Simulation summary

r²SCAN+D3(BJ)-ATM predicts that SnCa<sub>3</sub>Sr<sub>3</sub>S<sub>8</sub> (R-3m, No. 166) (uniaxially strained by -1.5% along [11-20]) has a computed lowest direct bandgap of 1.431 eV. Vashishta (force field) predicts that alpha-quartz SiO<sub>2</sub> (ε<sub>biax</sub> = +1% in the (0001) plane) has an E(ε) − E(0) of 0.586 meV/atom and a ⟨σ<sub>∥</sub>⟩ (tension positive) of 0.731 GPa. MACE-MPA-0 (machine-learned potential) predicts that Rh<sub>3</sub>Nb<sub>2</sub>Ta (P4/mmm, No. 123) has a K<sub>0</sub> of 220 GPa. PET-OMAD-S (machine-learned potential) gives ordered Rb<sub>0.5</sub>Li<sub>0.5</sub>GaS<sub>2</sub> (I-4, No. 82) (ε<sub>biax</sub> = +2% in the (100) plane) a min. optical phonon freq. at Γ (imag. as negative) of 50.20 1/cm. PBEsol predicts that Ru<sub>2</sub>Zn<sub>3</sub>Y (Cmmm, No. 65) has a mean atomic volume of 16.1 Å³ per atom. r²SCAN+rVV10 predicts that Pd<sub>2</sub>Nb<sub>3</sub> (I4/mmm, No. 139) has an average DOS within approximately ±0.2 eV of the Fermi level of 0.719 states/eV per atom. optB88-vdW predicts that AuRbKBr<sub>3</sub>I (Pm, No. 6) has a ΔE<sub>f</sub> of -1.31 eV atom⁻¹. HSE06 gives NbAlCaSrO<sub>6</sub> (F-43m, No. 216) a ΔE<sub>f</sub> of -3.08 eV atom⁻¹.